Formula; Space group; Case; Method; Remark; Solution energy of W relative to bulk W and bulk Ti [eV]
Ti2CN; I4_1/amd; substitutional W on the Ti site (WTi), alloy with an ordered atomic arrangement; optB86b-vdW on r²SCAN geometries; not checked against measurements; 2.38